Simulation summary

short-circuited Mo(110)/Pca2_1-Hf0.5Zr0.5O2(001)/Mo(110) heterostructure, 8 cation layers thick, ordered cation sublattice, bcc Mo matched to the film's in-plane cell, single-domain model with abrupt interfaces, polarization taken relative to cubic fluorite, Ta-substituted first electrode plane at the top interface, polarization pointing away from that interface by PBEsol on r2SCAN+rVV10 geometries (remark: not checked against measurements) -> electric field across the film thickness (negative when opposing the polarisation) 1.0 MV/cm
short-circuited CoSi2(001)/ZrO2(001)/CoSi2(001) capacitor with a ferroelectric Pca2_1 film and Co-terminated electrodes, 8-cation-layer film, CaF2-type CoSi2 electrodes strained to the film's lattice, monodomain, sharp interfaces, polarization referenced to the cubic fluorite phase by PBEsol on r2SCAN+rVV10 geometries (remark: not checked against measurements) -> electric field across the film thickness (negative when opposing the polarisation) 8.1 MV/cm
Pt(111)/Pca2_1-Hf0.5Zr0.5O2(111)/Pt(111) junction in short circuit, 6 cation planes thick, ordered alloy, fcc Pt strained to fit the film, abrupt single-domain model, polarization counted from cubic fluorite, with 1 O added for each outermost cation at its top interface, polarized away from the top interface by RPBE on r2SCAN+rVV10 geometries (remark: not checked against measurements; an electrode reconstructed) -> electric field across the film thickness (negative when opposing the polarisation) -4.0 MV/cm
short-circuited Mo(110)/Pca2_1-HfO2(001)/Mo(110) heterostructure, 8 cation planes thick, bcc Mo strained to fit the film, abrupt single-domain model, polarization counted from cubic fluorite, with 1 O added for each outermost cation at its top interface, polarized away from the top interface by r2SCAN+rVV10 (remark: not checked against measurements) -> electric field across the film thickness (negative when opposing the polarisation) -0.1 MV/cm
shorted capacitor of tetragonal (P4mm) BaTiO3 (001) between Ru(0001) electrodes, 11 cation planes thick, ending in TiO2, hcp Ru strained to fit the film, abrupt single-domain model by LDA on r2SCAN+rVV10 geometries (remark: not checked against measurements; carriers spilled into the film in r2SCAN+rVV10, so barriers and fields reflect a pinned band edge, not the interface) -> electric field across the film thickness (negative when opposing the polarisation) -1.3 MV/cm
short-circuited capacitor of tetragonal P4mm PbTiO3 (001) between a SrO-terminated SrRuO3(001) bottom electrode and a Pt(001) top electrode, 17 cation planes terminated by TiO2, cubic perovskite SrRuO3 and fcc Pt electrodes strained to the film, abrupt, single domain, P pointing away from the top electrode by LDA on r2SCAN+rVV10 geometries (remark: not checked against measurements; carriers spilled into the film in r2SCAN+rVV10, so barriers and fields reflect a pinned band edge, not the interface) -> electric field across the film thickness (negative when opposing the polarisation) -2.6 MV/cm
V(111)/Pca2_1-HfO2(111)/V(111) junction in short circuit, 6-cation-plane slab, vanadium in the bcc structure strained in plane to fit the ferroelectric, abrupt interfaces, no domain walls, polarization taken relative to the cubic CaF2-type phase by LDA on r2SCAN+rVV10 geometries (remark: not checked against measurements; an electrode reconstructed) -> electric field across the film thickness (negative when opposing the polarisation) 1.0 MV/cm
a shorted capacitor of polar (Pca21) Hf0.5Zr0.5O2 (001) between Ti-ended TiN(111) electrodes, 8 cation planes thick, ordered alloy, rock-salt TiN strained to fit the film, abrupt single-domain model, polarization counted from cubic fluorite, with Pt in place of the metal of the electrode's first plane at its top interface, polarized toward the top interface by LDA on r2SCAN+rVV10 geometries (remark: not checked against measurements; an electrode reconstructed) -> electric field across the film thickness (negative when opposing the polarisation) 8.9 MV/cm
a shorted capacitor of polar (Pca21) Hf0.5Zr0.5O2 (001) between Mo-ended MoN(0001) electrodes, 8 cation planes thick, ordered alloy, NiAs-type MoN strained to fit the film, abrupt single-domain model, polarization counted from cubic fluorite by PBEsol on r2SCAN+rVV10 geometries (remark: not checked against measurements; the electrode is strained by up to 8.1%) -> electric field across the film thickness (negative when opposing the polarisation) 5.2 MV/cm
a shorted capacitor of polar (Pca21) Hf0.5Zr0.5O2 (001) between RuAl(110) electrodes, 8 cation planes thick, ordered alloy, CsCl-type RuAl strained to fit the film, abrupt single-domain model, polarization counted from cubic fluorite, with 1/2 O removed and 1/2 F added for each outermost cation at its top interface, polarized toward the top interface by LDA on r2SCAN+rVV10 geometries (remark: not checked against measurements) -> electric field across the film thickness (negative when opposing the polarisation) 3.0 MV/cm
a shorted capacitor of tetragonal (P4mm) BaTiO3 (001) on SrO-ended SrRuO3(001) and under Pt(001), 17 cation planes thick, ending in TiO2, cubic perovskite SrRuO3 and fcc Pt strained to fit the film, abrupt single-domain model, polarized away from the top interface, reached by spontaneous reversal from the opposite polarity by PBEsol on r2SCAN+rVV10 geometries (remark: not checked against measurements; sensitive to spin; a band edge is near the Fermi level in r2SCAN+rVV10, so carriers may spill into the film) -> electric field across the film thickness (negative when opposing the polarisation) -0.8 MV/cm
a shorted capacitor of tetragonal (P4mm) BaTiO3 (001) between Pt(001) electrodes, 17 cation planes thick, ending in BaO, fcc Pt strained to fit the film, abrupt single-domain model, with Sr in place of all the outermost cations at its top interface, polarized away from the top interface by LDA on r2SCAN+rVV10 geometries (remark: not checked against measurements) -> electric field across the film thickness (negative when opposing the polarisation) 0.6 MV/cm
a shorted capacitor of polar (Pca21) HfO2 (111) between Ru(0001) electrodes, 6 cation planes thick, hcp Ru strained to fit the film, abrupt single-domain model, polarization counted from cubic fluorite, with 1/2 O removed and 1/2 F added for each outermost cation at its top interface, polarized toward the top interface by LDA on r2SCAN+rVV10 geometries (remark: not checked against measurements) -> electric field across the film thickness (negative when opposing the polarisation) 0.7 MV/cm
short-circuited Co/wz-Al0.75Y0.25N/Co heterostructure with all layers (0001)-oriented, abrupt-interface single-domain model, film of 8 cation layers, zigzag-chain ordering of the minority cation, hcp Co coherently strained to the film by LDA on r2SCAN+rVV10 geometries (remark: not checked against measurements) -> electric field across the film thickness (negative when opposing the polarisation) 1.3 MV/cm
(0001)-oriented wurtzite Al0.67Sc0.33N sandwiched between bottom Mo(110) and top Al(111) in short circuit, 8 cation planes thick, ordered alloy with zigzag chains of the rarer cation, bcc Mo and fcc Al strained to fit the film, abrupt single-domain model, polarized toward the top interface by RPBE on r2SCAN+rVV10 geometries (remark: not checked against measurements) -> electric field across the film thickness (negative when opposing the polarisation) 0.4 MV/cm
short-circuited W(110)/Pca2_1-Hf0.5Zr0.5O2(001)/W(110) heterostructure, 8 cation planes thick, ordered alloy, bcc W strained to fit the film, abrupt single-domain model, polarization counted from cubic fluorite, with Zr in place of all the outermost cations at its top interface, polarized away from the top interface by RPBE on r2SCAN+rVV10 geometries (remark: not checked against measurements) -> electric field across the film thickness (negative when opposing the polarisation) 2.4 MV/cm
a shorted capacitor of wurtzite Zn0.67Mg0.33O (0001) between Mo(110) electrodes, 8 cation planes thick, ordered alloy with zigzag chains of the rarer cation, bcc Mo strained to fit the film, single domain by PBEsol on r2SCAN+rVV10 geometries (remark: not checked against measurements; the electrode is strained by up to 5.3%; an interface reacted; carriers spilled into the film in r2SCAN+rVV10, so barriers and fields reflect a pinned band edge, not the interface) -> electric field across the film thickness (negative when opposing the polarisation) 2.8 MV/cm
a shorted capacitor of polar (Pca21) HfO2 (001) between Ir(111) electrodes, 8 cation planes thick, fcc Ir strained to fit the film, abrupt single-domain model, polarization counted from cubic fluorite by r2SCAN+rVV10 (remark: not checked against measurements; the electrode is strained by up to 6.4%) -> electric field across the film thickness (negative when opposing the polarisation) 1.6 MV/cm
Ag(111)/Pca2_1-ZrO2(111)/Ag(111) junction in short circuit, 6 cation layers thick, fcc Ag strained to match the film, abrupt interfaces, single domain, polarization referenced to cubic fluorite by LDA on r2SCAN+rVV10 geometries (remark: not checked against measurements; the electrode is strained by up to 6.2%) -> electric field across the film thickness (negative when opposing the polarisation) -3.2 MV/cm
short-circuited Ru/wz-Al0.67Sc0.33N/Ru heterostructure with all layers (0001)-oriented, 8 cation planes thick, ordered alloy with zigzag chains of the rarer cation, hcp Ru strained to fit the film, abrupt single-domain model, with 1 N added for each outermost cation at its top interface, polarized away from the top interface by r2SCAN+rVV10 (remark: not checked against measurements) -> electric field across the film thickness (negative when opposing the polarisation) -5.2 MV/cm
a shorted capacitor of polar (Pca21) HfO2 (001) between Ti-ended TiN(111) electrodes, 8 cation planes thick, rock-salt TiN strained to fit the film, abrupt single-domain model, polarization counted from cubic fluorite, with 1/2 O removed for each outermost cation at its top interface, polarized away from the top interface by RPBE on r2SCAN+rVV10 geometries (remark: not checked against measurements) -> electric field across the film thickness (negative when opposing the polarisation) 0.3 MV/cm
short-circuited IrO2(100)/Pca2_1-Hf0.5Zr0.5O2(001)/IrO2(100) heterostructure with each electrode terminated by its O plane, 8 cation planes thick, ordered alloy, rutile IrO2 strained to fit the film, abrupt single-domain model, polarization counted from cubic fluorite, with 1/2 O added for each outermost cation at its top interface, polarized toward the top interface, reached by spontaneous reversal from the opposite polarity by LDA on r2SCAN+rVV10 geometries (remark: not checked against measurements) -> electric field across the film thickness (negative when opposing the polarisation) -5.2 MV/cm
short-circuited CoSi2(001)/Hf0.5Zr0.5O2(001)/CoSi2(001) capacitor with a ferroelectric Pca2_1 film and Si-terminated electrodes, 8 cation planes thick, ordered alloy, fluorite-type CoSi2 strained to fit the film, abrupt single-domain model, polarization counted from cubic fluorite, with 1/2 O added and 1/2 H added for each outermost cation at its top interface, polarized toward the top interface by PBEsol on r2SCAN+rVV10 geometries (remark: not checked against measurements; the electrode is strained by up to 5.1%; an electrode reconstructed) -> electric field across the film thickness (negative when opposing the polarisation) -4.5 MV/cm
short-circuited Cu(110)/Pca2_1-Hf0.5Zr0.5O2(001)/Cu(110) heterostructure, 8-cation-plane slab with ordered cations, fcc Cu epitaxially strained to the slab, atomically abrupt contacts, no domain walls, zero of polarization at cubic fluorite by r2SCAN+rVV10 (remark: not checked against measurements) -> electric field across the film thickness (negative when opposing the polarisation) 2.7 MV/cm
wurtzite GaN (0001) film sandwiched between short-circuited LaO-terminated LaNiO3(001) electrodes, N = 8 cation layers, cubic (Pm-3m) perovskite LaNiO3 electrodes in-plane strained to the film, one domain by r2SCAN+rVV10 (remark: not checked against measurements; an electrode reconstructed; an interface reacted) -> electric field across the film thickness (negative when opposing the polarisation) -5.1 MV/cm
polar tetragonal (P4mm) PbZr0.5Ti0.5O3(001) slab between the (001) faces of two short-circuited rhodium electrodes, film 17 cation planes thick, (Zr,Ti)O2 termination, ordered-alloy model, Rh (fcc) strained to fit the film, abrupt monodomain interfaces by RPBE on r2SCAN+rVV10 geometries (remark: not checked against measurements; the electrode is strained by up to 6.0%) -> electric field across the film thickness (negative when opposing the polarisation) -2.7 MV/cm
short-circuited capacitor of wurtzite Al0.67Sc0.33N (0001) between a Pt(111) bottom electrode and a Pd(111) top electrode, 8 cation planes thick, ordered alloy with zigzag chains of the rarer cation, fcc Pt and fcc Pd strained to fit the film, abrupt single-domain model, polarized toward the top interface by PBEsol on r2SCAN+rVV10 geometries (remark: not checked against measurements) -> electric field across the film thickness (negative when opposing the polarisation) 0.0 MV/cm
wurtzite Al0.67Sc0.33N(0001) film sandwiched between two Mo(110) electrodes under short-circuit boundary conditions, 8 cation planes thick, ordered alloy with zigzag chains of the rarer cation, bcc Mo strained to fit the film, abrupt single-domain model, with Hf in place of all the outermost cations at its top interface, polarized toward the top interface by RPBE on r2SCAN+rVV10 geometries (remark: not checked against measurements) -> electric field across the film thickness (negative when opposing the polarisation) 0.5 MV/cm
a shorted capacitor of wurtzite Al0.67Sc0.33N (0001) between Ti-ended TiN(111) electrodes, 8 cation planes thick, ordered alloy with zigzag chains of the rarer cation, rock-salt TiN strained to fit the film, single domain, with Al in place of the metal of the electrode's first plane at its top interface, polarized toward the top interface by PBEsol on r2SCAN+rVV10 geometries (remark: not checked against measurements; the electrode is strained by up to 5.6%) -> electric field across the film thickness (negative when opposing the polarisation) 4.8 MV/cm
short-circuited Ru/wz-AlN/Ru heterostructure with all layers (0001)-oriented, 8 cation planes thick, hcp Ru strained to fit the film, abrupt single-domain model, with 1/3 H added for each outermost cation at its top interface, polarized toward the top interface by TASK on r2SCAN+rVV10 geometries (remark: not checked against measurements) -> electric field across the film thickness (negative when opposing the polarisation) 0.5 MV/cm
short-circuited NiSi2(001)/HfO2(001)/NiSi2(001) capacitor with a ferroelectric Pca2_1 film and Ni-terminated electrodes, 8-cation-layer film, CaF2-type NiSi2 electrodes strained to the film's lattice, monodomain, sharp interfaces, polarization referenced to the cubic fluorite phase by self-consistent HSE06 on r2SCAN+rVV10 geometries (remark: not checked against measurements; the electrode is strained by up to 6.7%; sensitive to the k-mesh; a hybrid is unreliable in the metal) -> electric field across the film thickness (negative when opposing the polarisation) 1.5 MV/cm
a shorted capacitor of polar (Pca21) Hf0.5Zr0.5O2 (111) between Ru(0001) electrodes, 6 cation planes thick, ordered alloy, hcp Ru strained to fit the film, abrupt single-domain model, polarization counted from cubic fluorite, with W in place of the metal of the electrode's first plane at its top interface, polarized away from the top interface by RPBE on r2SCAN+rVV10 geometries (remark: not checked against measurements) -> electric field across the film thickness (negative when opposing the polarisation) 3.0 MV/cm